HISS gives tantalum diselenide (TaSe2) [R-3m] (+3% equibiaxial strain in (0001)) an average DOS within approximately ±0.2 eV of the Fermi level of 0.525 states/eV per atom and a mean carrier speed at the Fermi energy of 5.479 10⁵ m/s.
MGGAC predicts that TcNiPdSe6 [P312] (remark: doubtful: a missing or small moment may come from starting with too little spin, or none) has an average DOS within approximately ±0.2 eV of the Fermi level of 0.889 states/eV per atom and a max. atomic spin moment ms of 0.092 Bohr magnetons.
LAK predicts that Sr2LiSi [Amm2] (fixed Sr2CuSi cell) has an average DOS within approximately ±0.2 eV of the Fermi level of 0.680 states/eV per atom and a mean carrier speed at the Fermi energy of 2.693 10⁵ m/s.
TM gives VRuPtPd [Pmmm] an average DOS within approximately ±0.2 eV of the Fermi level of 0.964 states/eV per atom and a mean carrier speed at the Fermi energy of 2.997 10⁵ m/s.
optB88-vdW predicts that PdAl2 [Fm-3m] (+2.4% equibiaxial strain in (001)) has an average DOS within approximately ±0.2 eV of the Fermi level of 0.400 states/eV per atom, a mean carrier speed at the Fermi energy of 10.33 10⁵ m/s, a strain energy Es of 7.937 meV atom⁻¹ and a direction-averaged in-plane stress σip (positive for tension) of 2.935 GPa.
r2SCAN meta-GGA predicts that Pb3Si2C3 [Fmm2] has an average DOS within approximately ±0.2 eV of the Fermi level of 0.570 states/eV per atom.
HSE06 hybrid DFT gives Zr3Au2Cd [P4/mmm] (fixed Zr3Au2In cell) an average DOS within approximately ±0.2 eV of the Fermi level of 0.868 states/eV per atom.
GGA-PBEsol gives Y4P3Sb [Cmmm] an average DOS within approximately ±0.2 eV of the Fermi level of 0.128 states/eV per atom, a modulus of rigidity (Hill average) of 52.53 GPa, an aggregate Young's modulus Y (VRH) of 130.3 GPa, a νH of 0.240, a longitudinal wave speed cL in a polycrystal of 5.531 km s⁻¹ and a polycrystalline shear wave velocity of 3.234 km s⁻¹.
GGA-PBEsol gives HfNbMo2 [Fm-3m] an average DOS within approximately ±0.2 eV of the Fermi level of 1.100 states/eV per atom, a mean carrier speed at the Fermi energy of 5.470 10⁵ m/s, a modulus of rigidity (Hill average) of 49.94 GPa, an aggregate Young's modulus Y (VRH) of 138.3 GPa, a second-order elastic constant C11 of 301.4 GPa and a second-order elastic constant C12 of 150.3 GPa.
r2SCAN meta-GGA gives NbRuMo2 [Imm2] an average DOS within approximately ±0.2 eV of the Fermi level of 0.893 states/eV per atom, a mean carrier speed at the Fermi energy of 4.084 10⁵ m/s, a ħω_p (directional average) of 5.972 eV and a ρ × λ (directional average) of 7.541 10⁻¹⁶ Ω m².
LDA+U gives BaSrSb2As2 [Pm] (remark: doubtful) an average DOS within approximately ±0.2 eV of the Fermi level of 0.301 states/eV per atom.
GGA-PBEsol gives MgGa2 [C2/c] an average DOS within approximately ±0.2 eV of the Fermi level of 0.391 states/eV per atom, a ħω_p (directional average) of 8.176 eV and a ρ × λ (directional average) of 8.495 10⁻¹⁶ Ω m².